Calculated properties

Crystal, System, Theory, Remark, Result
amorphous InGaO_x (In/Ga = 3/1), "In atom (bonded to 6 O; 3.38 Å from the defect) at interstitial H (charge -1; as H on metal; nearest metals Ga at 1.7 Å, In at 1.7 Å, Ga at 2.6 Å, In at 2.9 Å and In at 3.4 Å)", LAK on r²SCAN geometries, "such values missed their lab check, which had only other elements; a learned potential made the glass; usually not the lowest form at this charge; includes a lasting rearrangement of the glass; the sign means little, as η is near 1", quadrupole coupling constant C_Q of ¹¹⁵In -92 MHz
MoO(NH3)Cl bound to the (001) face of β-Mo2N terminated by both molybdenum and nitrogen, -, rev-vdW-DF2, -, minimum Mo-Mo bond length between adsorbate and surface 2.65 Å; nearest surface Mo distance from adsorbate Cl 2.49 Å; nearest surface Mo distance from adsorbate O 2.00 Å; d_Mo–Cl of the adsorbed species 2.43 Å; d_Mo–N of the adsorbed species 2.29 Å; d_N–H of the adsorbed species 1.02 Å